Calculated properties

When F₄FeSn [Cmmm] is calculated with revPBE, the largest local magnetic moment (spin contribution) is 3.696 Bohr magnetons. When Zn3SeTe2 [P3m1] (+2% biaxial strain in the (0001) plane) is calculated with r²SCAN+rVV10, the electron band mass is 0.13 m_0. We ran DFT-PBE on CoGa₈Y₂ [P4/mmm] (+2.4% biaxial strain in the (110) plane) and found that its DOS near EF (about ±0.4 eV) is 0.343 states/eV per atom. When ordered WS₀.₂₅Se₁.₇₅ [Pm] is calculated with HSE06@PBE, the calculated energy gap is 1.2 eV. When O₆Pb₂ScTa [Amm2] is calculated with DFT-r2SCAN, the calculated energy gap is 3.2 eV. When wurtzite cadmium telluride (+0.5% biaxial strain in the (0001) plane) is calculated with SevenNet-0 (machine-learned potential), the frequency of the lowest Γ-point optical mode (negative values denote imaginary frequencies) is 30.57 cm⁻¹. We ran PBE+U on Ca₃LaO₆V [C2/c] and found that its net magnetization is 0.2 μB/atom. We ran PBEsol+D3 on cubic Ba₂BiO₆Sb (+2.4% biaxial strain in the (001) plane) and found that its direction-averaged hole mass mh (harmonic mean) is 0.661 m_0, its strain-induced change in total energy is 16.33 meV per atom and its average in-plane stress (σxx + σyy)/2 (tensile > 0) is 6.488 GPa.